Q: What does RPBE ΔSCF on r2SCAN+rVV10 geometries give for a surface Mo atom (bonded to H and 10 Mo, and to Si of the adsorbate; level with the adsorbate-free surface's top heavy atom; one of 3 alike) beside intact adsorbed SiH4 on adsorbate-free Mo(110) (surface coverage 0.89 nm⁻²) (remark: its lab check passed, but had no case like this; partly dissociated, with a bond stretched by over 18%; at best metastable, as a reacted form is lower)?
A: The core-level Mo 3d5/2 binding energy (from the Fermi level, calibrated to one measured line) is 227.66 eV and the core-level Mo 3d5/2 binding-energy shift (relative to the substrate's own line) is -0.23 eV.